According to optB88-vdW//rev-vdW-DF2, the surface reaction Mo(CO)5* → Mo(CO)4* + CO* on tetragonal MoSi2(110) (Mo/Si termination) (remark: the same calculation in rev-vdW-DF2 missed its lab check; a pose with a barely broken bond is lower; the barrier may be far too high, as the path may not begin at the reactant's lowest pose; no saddle, as the path falls straight to the products) has an E_max(proposed path) − E(adsorbed reactant) of 0.23 eV.